DFT results

chlorinated α-Al$_2$O$_3$(0001), with 5.1 terminal Cl and 5.1 bridging OH per nm², reaction O-H* + SiH2(NEt2)2 → O-SiH2(NEt2)* + HNEt2 (first ligand exchange), 1.37 nm² surface cell
functional: rev-vdW-DF2//r2SCAN+rVV10
remark: not checked against measurements
adsorption energy before reaction, E(adsorbed) − E(separated): -0.44 eV
E$_{rxn}$ (separated products vs. separated reactants): 0.44 eV
energy of the separated products relative to the separated reactants, at the best site found: -0.21 eV
energy change from separated reactants to products still adsorbed on the surface: 0.14 eV
product desorption energy: 0.31 eV

Ge(111), with one H on each top Ge atom, reaction Ge-H* + Si2Cl6 → Ge-Si(SiCl3)Cl2* + HCl (ligand exchange on a hydrogen-ended surface; SiCl3 = trichlorosilyl), 1.25 nm² cell
functional: HSE06-D3(BJ)//r2SCAN+rVV10 with a ωB97M-V cluster correction
remark: not checked against measurements
adsorption energy before reaction, E(adsorbed) − E(separated): -0.53 eV
E$_{rxn}$ (separated products vs. separated reactants): 0.17 eV
energy change from separated reactants to products still adsorbed on the surface: -0.04 eV
product desorption energy: 0.21 eV

α-cristobalite SiO$_2$(101) surface with 4.9 single silanol groups/nm², reaction O-H* + SiH2Me2 → O-SiHMe2* + H2 (first ligand exchange), 1.63 nm² supercell
functional: RPBE//r2SCAN+rVV10
remark: not checked against measurements
E(pre-reaction complex) − E(surface) − E(gas-phase reactant): 0.19 eV
energy of reaction ΔE$_r$ (reactants and products both separated): -0.61 eV
relative energy of the adsorbed product state before desorption (separated reactants = 0): -0.58 eV
gaseous product desorption energy: -0.04 eV

H/AlN(0001), with the reaction site excluded from the H coverage, reaction GaCl(g) + NH2* → NH(GaHCl)* (insertion in a surface bond) at a surface Al atom, H on 3 of every 4 surface atoms, including a neighbouring Al, 1.00 nm² slab cell
functional: RPBE//r2SCAN+rVV10
remark: not checked against measurements; the surface rearranged as it relaxed
adsorption energy before reaction, E(adsorbed) − E(separated): -1.34 eV